DFT results

Within r²SCAN+rVV10, a surface O atom (bonded to H and Si, and to Zr of the adsorbate; level with the adsorbate-free surface's top heavy atom) beside the adsorbed product of the step O-Zr(NEtMe)3* + H2O → O-Zr(NEtMe)2(OH)* + HNEtMe (earlier: Zr(NEtMe)4 binds at O-H and loses NEtMe as HNEtMe) on (101) face of alpha-cristobalite SiO2 carrying 4.9 hydroxyls per square nanometre as single silanols (surface coverage 0.61 nm⁻²) (remark: the product may have lower forms) is found to have a bonded O–H distance of 0.97 Å, a bonded O–Si distance of 1.65 Å and a d(O–Zr_ads) of 2.58 Å. A surface O atom (bonded to H and 2 Hf; 0.1 Å above the adsorbate-free surface's top heavy atom) beside reacted HCl (split into Cl (on Hf) and H (on O)) on clean m-HfO2(-111) (surface coverage 0.76 nm⁻²) was studied in r²SCAN+rVV10 (remark: other products may be lower), where its bonded O–H distance equals 0.96 Å, its minimum O–Hf bond length equals 2.15 Å and its longest O–Hf bond length equals 2.17 Å. Within r²SCAN+rVV10, a surface O atom (bonded to H and 3 Al; donating an H bond to O; 0.1 Å below the adsorbate-free surface's top heavy atom) beside reacted acetylacetone (enol) (split into C5H7O2 (on Al) and H (on O)) on clean α-Al2O3(0001) (surface coverage 0.73 nm⁻²) (remark: other products may be lower) is found to have a bonded O–H distance of 0.98 Å, a minimum O–Al bond length of 1.83 Å, a longest O–Al bond length of 2.01 Å and a donated H-bond length (H···O) of 2.04 Å.